DFT results

At the r2SCAN level, Hf_Pt^0 (site 2 of 3) in Ca2HfPt4Ga3 (P-4m2) (30-atom supercell, elemental reference states) shows a formation energy of 1.81 eV.

According to HSE06, Co_Si^0 in Fe2Co5Si (Pbam) (32-atom supercell, elemental reference states) (remark: doubtful: it includes the strain energy of another functional's geometry) has a formation energy of 0.29 eV.

According to optB88-vdW, Va_Rh^0 (14-fold site) in MgMn2Rh3 (P4/mmm) (24-atom supercell, elemental reference states) (remark: doubtful: it includes the strain energy of another functional's geometry) has a formation energy of 2.18 eV.

At the revTPSS level, a neutral Ni interstitial in RuNi3Si8 (Fmmm) (24-atom cell, from the pure elements) (remark: doubtful: it includes the strain energy of another functional's geometry) shows a formation energy of -0.39 eV.

At the HSE06 level, S_Rh^0 in Rh3Bi2S2 (I213) (28-atom supercell, elemental reference states) (remark: doubtful: it includes the strain energy of another functional's geometry) shows a formation energy of 2.14 eV.

According to r2SCAN+SOC, a neutral Sb vacancy in Ba5Ga2Sb (Fmmm) (32-atom cell, from the pure elements) (remark: doubtful: it includes the strain energy of another functional's geometry) has a formation energy of 3.68 eV.

According to PET-OMat-S (machine-learned potential), Va_Ga^0 (site 2 of 3) in MgY4Ga3 (P4/mmm) (32-atom supercell, elemental reference states) has a formation energy of 2.16 eV.

According to HSE06, Va_Ge^0 (site 5 of 8) in SnGe8Si3 (Pm) (24-atom supercell, elemental reference states) (remark: doubtful: it includes the strain energy of another functional's geometry) has a formation energy of 1.96 eV.

According to r2SCAN, Va_Ir^0 in Ir2CoAl3 (P4/mmm) (24-atom supercell, elemental reference states) has a formation energy of 2.22 eV.

According to PBEsol, Va_O^0 (next to 2 Zr) in Ba3ScZr2O9 (P-3m1) (30-atom supercell, elemental reference states) has a formation energy of 0.56 eV.

According to rev-vdW-DF2, a neutral Ta vacancy (14-fold site) in Zr2Ta3Si4 (P21/c) (36-atom cell, from the pure elements) (remark: doubtful: it includes the strain energy of another functional's geometry) has a formation energy of 3.09 eV.

According to r2SCAN, Te_Pb^0 (site 2 of 3) in MgPb3Se2Te2 (R3m) (32-atom supercell, elemental reference states) has a formation energy of 2.22 eV.

According to PBEsol, Va_Ru^0 in Zr4RuPd (P4/mmm) (24-atom supercell, elemental reference states) has a formation energy of 1.83 eV.

At the PET-MAD-S 1.6 (machine-learned potential) level, Va_Y^0 in Y3IrRhPtZn3 (P3) (27-atom supercell, elemental reference states) shows a formation energy of 3.83 eV.

According to LDA, a neutral Ga vacancy (site 2 of 4) in In2Ga2SSe3 (P3m1) (48-atom cell, from the pure elements) (remark: doubtful: it includes the strain energy of another functional's geometry) has a formation energy of 2.37 eV.

According to r2SCAN, a neutral Fe vacancy (12-fold site) in ZrFe6P4 (P-6m2) (33-atom cell, from the pure elements) has a formation energy of 0.81 eV.

According to rev-vdW-DF2, Va_Rh^0 (site 3 of 3) in RuRh2Ga3 (P-3m1) (36-atom supercell, elemental reference states) (remark: doubtful: it includes the strain energy of another functional's geometry) has a formation energy of 1.59 eV.

At the PET-MAD-S 1.6 (machine-learned potential) level, Va_Mo^0 (site 1 of 3) in Hf2Ta3Mo3C8 (P1) (32-atom supercell, elemental reference states) shows a formation energy of 2.85 eV.

According to r2SCAN, a neutral Al vacancy in Pt2Pd5Al (Pbam) (32-atom cell, from the pure elements) has a formation energy of 3.87 eV.

According to PBEsol, Va_Fe^0 in LuFe4Cu3O12 (Im-3) (40-atom supercell, elemental reference states) (remark: doubtful) has a formation energy of 3.42 eV.

At the r2SCAN level, P_Mn^0 in SrMnP (P4/nmm) (24-atom supercell, elemental reference states) (remark: doubtful: it includes the strain energy of another functional's geometry) shows a formation energy of 1.64 eV.

At the HSE06 level, a neutral Sr vacancy in SrAuZn3 (I4mm) (25-atom cell, from the pure elements) (remark: doubtful: it includes the strain energy of another functional's geometry) shows a formation energy of 2.88 eV.

At the PBEsol level, Zr_Pd^0 (site 2 of 5) in Sc3ZrPd12 (P4/mmm) (32-atom supercell, elemental reference states) shows a formation energy of 1.68 eV.

According to rVV10, a neutral In-on-Te antisite (site 2 of 2) in In8Te2Se3S3 (Pm) (32-atom cell, from the pure elements) has a formation energy of 1.60 eV.

At the HSE06 level, Va_La^0 in La2Ir3PtSn4 (P-4m2) (30-atom supercell, elemental reference states) (remark: doubtful: it includes the strain energy of another functional's geometry) shows a formation energy of 4.79 eV.

At the r2SCAN level, a neutral Co vacancy in Nb8RhCo2Sb4 (I-42m) (30-atom cell, from the pure elements) shows a formation energy of 2.24 eV.

According to SevenNet-0 (machine-learned potential), a neutral F interstitial in CaCuO2 (P4/mmm) (32-atom cell, from the pure elements) has a formation energy of -1.49 eV.

According to r2SCAN+SOC, Va_Sn^0 in Zr2Sn (I4/mcm) (24-atom supercell, Zr-rich conditions) has a formation energy of 1.41 eV.

At the HSE06 level, Va_N^0 (site 1 of 3) in HfZr5N6 (P-6m2) (48-atom supercell, elemental reference states) (remark: doubtful: it includes the strain energy of another functional's geometry) shows a formation energy of 3.49 eV.

According to HSE06, Se_Sn^0 in Sc4SnC2Se (P-6m2) (32-atom supercell, elemental reference states) (remark: doubtful: it includes the strain energy of another functional's geometry) has a formation energy of -0.71 eV.

According to r2SCAN, Rh_Zr^0 in ZrIrRhIn (I-4m2) (32-atom supercell, elemental reference states) has a formation energy of 2.72 eV.

At the PET-OMat-S (machine-learned potential) level, Mo_Ag^0 in a sheet of Ag2MoBr6 (36-atom supercell, elemental reference states) shows a formation energy of -0.32 eV.